Al₂Li₂SSe₃ (No. 5) by PBEsol → directionally averaged hole effective mass (harmonic mean) 0.596 m0, formation energy referenced to the I4̄2d phases of LiAlS₂ and LiAlSe₂ 2.696 meV/atom
cesium bismuth fluoride (CsBi₂F₇) (No. 65) by r2SCAN+SOC → directionally averaged hole effective mass (harmonic mean) 0.728 m0
As₄GeMgSiZn (No. 82) by HSE06 → directionally averaged hole effective mass (harmonic mean) 0.223 m0, formation energy referenced to the I4̄ phases of Zn₂GeSiAs₄ and Mg₂GeSiAs₄ 11.87 meV/atom
In₂S₂SeSi (No. 2), freestanding sheet, 1 ML by r2SCAN+rVV10 (remark: doubtful) → directionally averaged hole effective mass (harmonic mean) 2.610 m0
indium rhodium bromide (InRhBr₆) (No. 5) by rev-vdW-DF2 (remark: doubtful) → directionally averaged hole effective mass (harmonic mean) 1.838 m0
rubidium scandium oxide (RbScO₂) (No. 122) by PBEsol → directionally averaged hole effective mass (harmonic mean) 1.911 m0, Voigt–Reuss–Hill shear modulus 18.44 GPa, E_Hill 49.18 GPa, stiffness matrix element C11 99.57 GPa, stiffness matrix element C12 33.24 GPa
RbTlIn2ICl3 (Pm) by PBEsol (remark: doubtful) → directionally averaged hole effective mass (harmonic mean) 0.471 m0
cadmium tin mercury selenide (CdSnHg₂Se₄) (No. 31) by r2SCAN (remark: doubtful) → directionally averaged hole effective mass (harmonic mean) 0.792 m0
gallium sulfide (GaS) (No. 12), freestanding sheet, 2 ML by LDA → directionally averaged hole effective mass (harmonic mean) 1.665 m0
Al₄As₂InP₃ (No. 44) by PBEsol → directionally averaged hole effective mass (harmonic mean) 0.285 m0
yttrium scandium aluminum oxide (YScAl₂O₆) (No. 31) by rMS-RPBEl → directionally averaged hole effective mass (harmonic mean) 1.081 m0
Nb-Rh-Cu-In compound NbRhCuIn (No. 216) by HISS (remark: doubtful: the gap is so narrow that the bands may be inverted) → directionally averaged hole effective mass (harmonic mean) 0.861 m0
Ca₆Cl₆O₂S (No. 162) by HSE06+D3 → directionally averaged hole effective mass (harmonic mean) 1.672 m0, formation energy referenced to the P3̄m1 phases of Ca₂SCl₂ and Ca₂OCl₂ 35.75 meV/atom
Cs3TaO4 (I-42m) by PBEsol → directionally averaged hole effective mass (harmonic mean) 2.315 m0, Voigt–Reuss–Hill shear modulus 7.12 GPa, E_Hill 19.73 GPa, stiffness matrix element C11 38.30 GPa, stiffness matrix element C12 22.78 GPa
indium gallium aluminum phosphide (InGa₂Al₃P₆) (No. 5) by r2SCAN+D4 → directionally averaged hole effective mass (harmonic mean) 0.302 m0
BiSiTe₃ (No. 162) by TASK → directionally averaged hole effective mass (harmonic mean) 0.619 m0